First-principles data

Q: What does transition-state theory on HSE06-D3(BJ)//r²SCAN+rVV10 give for the reaction Ru(tmm)(CO)3 → Ru(tmm)(CO)2* + CO (Ru(tmm)(CO)3 = tricarbonyl(trimethylenemethane)ruthenium) at a full inhibitor layer of HCOOH (bound by HCOOH + OH* → CHO2* + H2O; 4.1 per nm²), less one molecule per cell, on a-SiO2 (4.1 OH/nm²) (1.45 nm² surface unit cell, gas-phase pressure of 10 Pa) (remark: not checked against measurements; one patch of a glass that a learned potential made; the slab has a lower form; with estimated vibrations)?
A: The log10 of the net rate per site in s⁻¹, ignoring competing reactions (150 °C) is -17.4, the log10 of the net rate per site in s⁻¹, ignoring competing reactions (250 °C) is -14.4 and the log10 of the net rate per site in s⁻¹, ignoring competing reactions (350 °C) is -12.4.

Q: What does transition-state theory on optB88-vdW//r²SCAN+rVV10 give for the reaction O-H* + Hf(MeCp)2Me2 → O-Hf(MeCp)2Me* + CH4 (Hf(MeCp)2Me2 = dimethylbis(methylcyclopentadienyl)hafnium) on a-Al2O3 (7.2 OH/nm²) (2.22 nm² surface unit cell, gas-phase pressure of 10 Pa) (remark: r2SCAN+rVV10 missed its lab check on sticking probabilities; includes a surface proton's move; one patch of a glass that a learned potential made; the slab has a lower form)?
A: The log10 of the net rate per site in s⁻¹, ignoring competing reactions (150 °C) is 4.1, the log10 of the net rate per site in s⁻¹, ignoring competing reactions (250 °C) is 4.1, the log10 of the net rate per site in s⁻¹, ignoring competing reactions (350 °C) is 3.8 and the log10 of the net rate per site in s⁻¹, ignoring competing reactions (450 °C) is 3.2.

Task: estimate the transition-state theory on r²SCAN+rVV10 result for the reaction MoF6 → MoF5* + F* on a-TiO2 (4.1 OH/nm²) (1.46 nm² surface unit cell, gas-phase pressure of 10 Pa) (remark: this method missed its lab check on sticking probabilities; a lower path may exist; one patch of a glass that a learned potential made; the product can fall back, so it assumes a further step that takes 1 s).
Answer: log10 of the net rate per site in s⁻¹, ignoring competing reactions (150 °C) 2.2, log10 of the net rate per site in s⁻¹, ignoring competing reactions (250 °C) -0.6, log10 of the net rate per site in s⁻¹, ignoring competing reactions (350 °C) -2.5 and log10 of the net rate per site in s⁻¹, ignoring competing reactions (450 °C) -3.8

Task: estimate the transition-state theory on optB88-vdW//r²SCAN+rVV10 result for the reaction N-H* + Hf(NO3)4 → N-Hf(NO3)3* + HNO3 at a full inhibitor layer of acetic acid (bound by AcOH + NH2* → C2H3O2* + NH3; 4.3 per nm²), less one molecule per cell, on amorphous Si3N4 with 4.3 NH2 and 4.3 NH per nm² (1.16 nm² cell, gas at 10 Pa) (remark: not checked against measurements; its edge-sharing tetrahedra may be unusually reactive; one patch of a glass that a learned potential made; the slab has a lower form; with estimated vibrations).
Answer: log10 of the net rate per site in s⁻¹, ignoring competing reactions (150 °C) -2.4, log10 of the net rate per site in s⁻¹, ignoring competing reactions (250 °C) -1.5 and log10 of the net rate per site in s⁻¹, ignoring competing reactions (350 °C) -1.8

Q: What does transition-state theory on optB88-vdW//r²SCAN+rVV10 give for the reaction O-H* + Ru(tmm)(CO)3 → O-Ru(CO)3(tmm·H)* (Ru(tmm)(CO)3 = tricarbonyl(trimethylenemethane)ruthenium) on amorphous-like RuO2 layer on Ru(0001) with 3.8 surface OH per nm² (modelling Ru's native oxide) (1.57 nm² surface unit cell, gas-phase pressure of 10 Pa) (remark: r2SCAN+rVV10 missed its lab check on sticking probabilities; a lower path may exist; includes a change of the surface's moments; its electronic state is in doubt; one patch of a glass that a learned potential made; the adsorbed molecule has a nearly broken bond; the product can fall back, so it assumes a further step that takes 1 s)?
A: The log10 of the net rate per site in s⁻¹, ignoring competing reactions (150 °C) is 0.7, the log10 of the net rate per site in s⁻¹, ignoring competing reactions (250 °C) is -1.4, the log10 of the net rate per site in s⁻¹, ignoring competing reactions (350 °C) is -3.4 and the log10 of the net rate per site in s⁻¹, ignoring competing reactions (450 °C) is -4.8.

Task: estimate the transition-state theory on r²SCAN+rVV10 result for the reaction O-H* + SiMe3(NMe2) → O-SiMe3* + HNMe2 (SiMe3(NMe2) = (dimethylamino)trimethylsilane) on hydroxylated w-ZnO(0001) with 5.6 bridging OH nm⁻² (1.08 nm² surface unit cell, gas-phase pressure of 10 Pa) (remark: this method missed its lab check on sticking probabilities; a lower path may exist; includes a rearrangement of the surface; the polar slab has an unscreened field; with estimated vibrations).
Answer: log10 of the net rate per site in s⁻¹, ignoring competing reactions (150 °C) -3.6, log10 of the net rate per site in s⁻¹, ignoring competing reactions (250 °C) -3.6, log10 of the net rate per site in s⁻¹, ignoring competing reactions (350 °C) -3.5 and log10 of the net rate per site in s⁻¹, ignoring competing reactions (450 °C) -3.5

Task: estimate the transition-state theory on r²SCAN+rVV10 result for the reaction [C2H3O2]* + HfCp(OMe)3 → OMe* + [C2H3O2]Hf(C5H5)(OMe)2* (HfCp(OMe)3 = (cyclopentadienyl)trimethoxohafnium) at a full inhibitor layer of acetic acid (bound by AcOH → C2H3O2* + ½ H2; 7.4 per nm²) on clean W(110) surface (1.48 nm² surface unit cell, gas-phase pressure of 10 Pa) (remark: not checked against measurements; from a constrained structure, not a true saddle; the final products' energy is unknown; with estimated vibrations).
Answer: log10 of the net rate per site in s⁻¹, ignoring competing reactions (150 °C) -59.8, log10 of the net rate per site in s⁻¹, ignoring competing reactions (250 °C) -49.8 and log10 of the net rate per site in s⁻¹, ignoring competing reactions (350 °C) -43.0

Task: estimate the transition-state theory on rev-vdW-DF2//r²SCAN+rVV10 result for the reaction MoO2Cl2 → MoO2Cl* + Cl* at a full inhibitor layer of butylphosphonic acid (bound by BuPO3H2 → PC4H10O3* + ½ H2; 5.7 per nm²), less one molecule per cell, on clean Ru(0001) surface (1.57 nm² surface unit cell, gas-phase pressure of 10 Pa) (remark: not checked against measurements; from a constrained structure, not a true saddle; the product can fall back, so it assumes a further step that takes 1 s; the reference layer relaxed to a lower form; with estimated vibrations).
Answer: log10 of the net rate per site in s⁻¹, ignoring competing reactions (250 °C) -1.7, log10 of the net rate per site in s⁻¹, ignoring competing reactions (400 °C) -1.4 and log10 of the net rate per site in s⁻¹, ignoring competing reactions (550 °C) -3.0

Q: What does transition-state theory on HSE06-D3(BJ)//r²SCAN+rVV10 give for the reaction O-H* + HfCp(OMe)3 → O-Hf(OMe)3* + CpH (HfCp(OMe)3 = (cyclopentadienyl)trimethoxohafnium) on amorphous HfO2 with 6.7 OH per nm² (1.19 nm² cell, gas at 10 Pa) (remark: r2SCAN+rVV10 missed its lab check on sticking probabilities; one patch of a glass that a learned potential made; with estimated vibrations)?
A: The log10 of the net rate per site in s⁻¹, ignoring competing reactions (150 °C) is 0.7, the log10 of the net rate per site in s⁻¹, ignoring competing reactions (250 °C) is 3.1, the log10 of the net rate per site in s⁻¹, ignoring competing reactions (350 °C) is 4.0 and the log10 of the net rate per site in s⁻¹, ignoring competing reactions (450 °C) is 3.7.

Q: What does transition-state theory on optB88-vdW//r²SCAN+rVV10 give for the reaction [C5H8O2]H* + RuO4 → [C5H8O2]ORuO2(OH)* at a full inhibitor layer of pivalic acid (bound by tBuCOOH → C5H9O2* + ½ H2; 3.9 per nm²) on bare TiN(100) slab (1.78 nm² surface unit cell, gas-phase pressure of 10 Pa) (remark: not checked against measurements; an unconfirmed saddle; each molecule is taken to wait as the bound ion; its electronic state is in doubt; the adsorbed precursor is ionized, so this holds only at about one per cell; the reference layer relaxed to a lower form; with estimated vibrations)?
A: The log10 of the net rate per site in s⁻¹, ignoring competing reactions (150 °C) is -7.1, the log10 of the net rate per site in s⁻¹, ignoring competing reactions (250 °C) is -5.4 and the log10 of the net rate per site in s⁻¹, ignoring competing reactions (350 °C) is -5.8.

Q: What does transition-state theory on rev-vdW-DF2//r²SCAN+rVV10 give for the reaction MoO2Cl2 → MoO2Cl* + Cl* at a full inhibitor layer of aniline (bound by aniline → C6H6N* + ½ H2; 2.6 per nm²) on clean Mo(110) surface (1.54 nm² surface unit cell, gas-phase pressure of 10 Pa) (remark: not checked against measurements; from a constrained structure, not a true saddle; the adsorbed precursor is ionized, so this holds only at about one per cell; the product can fall back, so it assumes a further step that takes 1 s; the top may be a constrained point on the way into the layer; with estimated vibrations)?
A: The log10 of the net rate per site in s⁻¹, ignoring competing reactions (250 °C) is -12.4, the log10 of the net rate per site in s⁻¹, ignoring competing reactions (400 °C) is -12.8 and the log10 of the net rate per site in s⁻¹, ignoring competing reactions (550 °C) is -13.0.

Task: estimate the transition-state theory on r²SCAN+rVV10 result for the reaction AlMe2(OiPr) → AlMe(OiPr)* + Me* (AlMe2(OiPr) = isopropoxodimethylaluminium) at a full inhibitor layer of acetic acid (bound by AcOH → C2H3O2* + ½ H2; 6.7 per nm²), less one molecule per cell, on clean Cu(111) surface (1.48 nm² surface unit cell, gas-phase pressure of 10 Pa) (remark: not checked against measurements; an unconfirmed saddle; the inhibitors move aside, over an unknown barrier; with estimated vibrations).
Answer: log10 of the net rate per site in s⁻¹, ignoring competing reactions (150 °C) 2.3, log10 of the net rate per site in s⁻¹, ignoring competing reactions (250 °C) 3.0 and log10 of the net rate per site in s⁻¹, ignoring competing reactions (350 °C) 2.2

Q: What does transition-state theory on r²SCAN+rVV10 give for the reaction O-H* + HfCl4 → O-HfCl3* + HCl at a full inhibitor layer of acetic acid (bound by AcOH + OH* → C2H3O2* + H2O; 5.6 per nm²), less one molecule per cell, on Cu2O(100) with 5.6 bridging OH/nm² (model of native copper oxide) (1.43 nm² surface unit cell, gas-phase pressure of 10 Pa) (remark: not checked against measurements; an unconfirmed saddle; with estimated vibrations)?
A: The log10 of the net rate per site in s⁻¹, ignoring competing reactions (150 °C) is -3.1, the log10 of the net rate per site in s⁻¹, ignoring competing reactions (250 °C) is 0.0 and the log10 of the net rate per site in s⁻¹, ignoring competing reactions (350 °C) is 2.1.

Q: What does transition-state theory on optB88-vdW//r²SCAN+rVV10 give for the reaction MoCp2H2 → MoH(C5H5)2* + H* (MoCp2H2 = bis(cyclopentadienyl)dihydridomolybdenum) on hydroxylated m-ZrO2(-111) with 4.5 bridging OH/nm² (1.33 nm² surface unit cell, gas-phase pressure of 10 Pa) (remark: r2SCAN+rVV10 missed its lab check on sticking probabilities; includes a rearrangement of the surface; the product can fall back, so it assumes a further step that takes 1 s; with estimated vibrations)?
A: The log10 of the net rate per site in s⁻¹, ignoring competing reactions (150 °C) is -15.1, the log10 of the net rate per site in s⁻¹, ignoring competing reactions (250 °C) is -12.5, the log10 of the net rate per site in s⁻¹, ignoring competing reactions (350 °C) is -12.1 and the log10 of the net rate per site in s⁻¹, ignoring competing reactions (450 °C) is -12.3.

Q: What does transition-state theory on optB88-vdW//r²SCAN+rVV10 give for the reaction O-H* + HfCl4 → O-HfCl3* + HCl at a full inhibitor layer of butanethiol (bound by BuSH + OH* → C4H9S* + H2O; 3.1 per nm²) on a-Ta2O5 (4.7 OH/nm²) (1.27 nm² surface unit cell, gas-phase pressure of 10 Pa) (remark: not checked against measurements; an unconfirmed saddle; one patch of a glass that a learned potential made; the slab has a lower form; with estimated vibrations)?
A: The log10 of the net rate per site in s⁻¹, ignoring competing reactions (150 °C) is 3.9, the log10 of the net rate per site in s⁻¹, ignoring competing reactions (250 °C) is 4.1 and the log10 of the net rate per site in s⁻¹, ignoring competing reactions (350 °C) is 4.0.

Q: What does transition-state theory on ωB97M-V//r²SCAN+rVV10 give for the reaction Si-H* + Ru(EtCp)2 → Si-Ru(EtCp)* + EtCpH (Ru(EtCp)2 = bis(ethylcyclopentadienyl)ruthenium) at a full inhibitor layer of (dimethylamino)trimethylsilane (bound by SiMe3(NMe2) + H* → SiC3H9* + C2H7N; 3.4 per nm²) on (OH + H)/Si(100)-(2×1) (1 OH and 1 H per dimer, all OH on the same side of the row) (1.18 nm² surface unit cell, gas-phase pressure of 10 Pa) (remark: not checked against measurements; crowded by its periodic images; from a constrained structure, not a true saddle; the final products' energy is unknown; with estimated vibrations)?
A: The log10 of the net rate per site in s⁻¹, ignoring competing reactions (150 °C) is -88.8, the log10 of the net rate per site in s⁻¹, ignoring competing reactions (250 °C) is -72.5 and the log10 of the net rate per site in s⁻¹, ignoring competing reactions (350 °C) is -61.3.